At the HSE06-D3(BJ)//r2SCAN+rVV10 level, H2O adsorbed on a full inhibitor layer of methanethiol (bound by MeSH + OH* → CH3S* + H2O; 3.3 per nm²) on amorphous HfO2 with 6.7 OH per nm² (1.19 nm² cell) (remark: r2SCAN+rVV10 missed its lab check on layers' densities and losses; one patch of a glass that a learned potential made) shows a molecular adsorption energy, E(surface + molecule) − E(surface) − E(molecule) of -0.50 eV.